Calculated properties

1. Pt6Cr2B [Fm-3m]: GGA-PBEsol formation energy from the elements -0.19 eV atom⁻¹
2. MoScB2 [Amm2], (010)-oriented surface, d_slab = 9.7 Å: HSE06 hybrid DFT DOS near E_F (about ±0.2 eV) 0.455 states/eV per atom
3. Zr2Hf5N7 [I4/mmm]: GGA-PBEsol K_0 280 GPa
4. InLaMgSr, (110)-oriented film, roughly 14 Å in thickness, outermost In sites occupied by Hg: HSE06 hybrid DFT E_vac − E_F 2.94 eV
5. CaRb2Cl2I2 [I4/mmm], (100)-oriented surface, d_slab = 10.6 Å: GGA-PBEsol conduction band minimum below the vacuum level 1.72 eV
6. Ga6Sr [P4/nbm], (101)-oriented surface, d_slab = 9.5 Å: GGA-PBEsol (remark: doubtful) DOS near E_F (about ±0.2 eV) 0.395 states/eV per atom
7. In2Ni2Ca [I4/mmm], neutral Ca_Ni, 25-atom cell, μ_i = μ_i(pure element): r2SCAN meta-GGA (remark: doubtful: the cell, or its vacuum, may be too small for this result) defect formation energy 1.01 eV
8. SnSr4P [P4/mmm]: MS-B86bl DOS near E_F (about ±0.2 eV) 0.421 states/eV per atom
9. Ir2BaB2 [I4/mmm], (101)-oriented surface, d_slab = 3.7 Å: HSE06 hybrid DFT (remark: doubtful) E_vac − E_F 4.26 eV
10. Ti4VN4 [I4/m], (001) surface, 6.3 Å film: TM (remark: doubtful: it includes the strain energy of another functional's geometry) surface formation energy 1.86 J m⁻²
11. InAl2GaAs2P2 [Pmm2]: GGA-PBEsol volume 22.7 Å³/atom
12. Ta2Ti [P63/mmc]: PET-OMat-S (machine-learned potential) formation energy from the elements 0.15 eV atom⁻¹
13. HgZn2SeTe2 [P3m1], neutral Cu interstitial, 36-atom cell, from the pure elements: PET-OMat-S (machine-learned potential) defect formation energy 0.98 eV
14. Ga4CuRh3Sr2 [P-4m2], neutral Rh_Ga (site 3 of 3), supercell of 30 atoms: vdW-DF3-opt1 DOS near E_F (about ±0.4 eV) 0.555 states/eV per atom
15. Rh2Mg2Si [P4/mbm]: HSE06 hybrid DFT DOS near E_F (about ±0.4 eV) 0.318 states/eV per atom
16. Cs2AgCl7 [I4/mmm], (010) surface, 11.3 Å film: HISS conduction band minimum below the vacuum level 5.87 eV
17. Rh4Co6NiRu [P-1]: DFT-LDA magnetization M 0.80 μB/atom
18. CoIr8 [I4/mmm]: HSE06 hybrid DFT DOS near E_F (about ±0.2 eV) 0.729 states/eV per atom
19. NiPt7Si8 [Pm], Au_Pt (site 7 of 7), substitution level 1/14: HSE06 hybrid DFT ΔE_sub 2.30 eV
20. GaZnAg2Ca4 [R-3m]: MACE-MPA-0 (machine-learned potential) lowest optical phonon frequency at Γ (imaginary shown as negative) 52.91 cm⁻¹
21. Al5Ga2InN8 [P-4m2], neutral Ga_Al (site 2 of 2), supercell of 32 atoms: HSE06 hybrid DFT average outward displacement of the defect's nearest neighbors 0.049 angstrom, greatest distance moved by any host atom 0.049 angstrom
22. ThNiPb [F-43m]: r2SCAN meta-GGA a 6.626 angstrom, D_calc 11.37 g/cm3, avg. NN distance r_NN 2.869 angstrom, shortest interatomic distance 2.869 angstrom
23. IrAsTe [P2_13], (001)-oriented surface, d_slab = 9.2 Å: HISS calculated smallest direct gap 1.014 eV
24. NiCoRu2 [P-6m2], (11-20)-oriented surface, d_slab = 3.9 Å: GGA-PBEsol DOS near E_F (about ±0.2 eV) 1.506 states/eV per atom, degree of spin polarisation around E_F -9.76 %, maximum local spin moment 1.724 μ_B